| Formula | Space group | Case | Functional | Remark | Magnetic moment [μ_B/atom] |
|---|---|---|---|---|---|
| Ba4CrO6 | R-3c | - | PBE+U | - | 0.18 |
| CrTi3ZrN5 | I4mm | - | AM05 | - | 0.24 |
| LaFe12Si6 | R-3m | - | DFT (PBE) | - | 1.03 |
| YVO3 | Imma | - | r²SCAN+rVV10 | - | 0.40 |
| Mn2Sn3Ge | I41/amd | - | DFT (PBE) | - | 1.16 |
| CrAsS4 | - | two-dimensional crystal, +2.25% biaxial strain in its plane | DFT (PBE) | not the ground state | 0.50 |
| Lu4Ni9As5 | R-3m | - | DFT (PBE) | - | 0.00 |
| KTl6VO6 | R-3m | - | PBE+U | - | 0.00 |
| FeZnTe2 | P-4m2 | - | r2SCAN meta-GGA | - | 0.00 |
| Ca2TiVO6 | P4/mmm | - | DFT-LDA | doubtful | 0.00 |
| Cu2Mn2AsSb | P4mm | +2.4% uniaxial strain along [001] | DFT (PBE) | not the ground state | 1.15 |
| CoNiO4 | R-3m | -4.5% uniaxial strain along [11-20] | PBE+D3(BJ) | - | 0.17 |
| FeCoB2 | I-4m2 | -1% uniaxial strain along [100] | DFT (PBEsol) | - | 0.37 |
| CrPS4 | C2/m | -1.5% biaxial strain in the (001) plane | RPBE | - | 0.50 |
| CoSO4 | Cmcm | +1.2% biaxial strain in the (100) plane | r2SCAN meta-GGA | - | 0.50 |
| CrSi2 (chromium disilicide) | Fm-3m | - | HSEsol | - | 1.14 |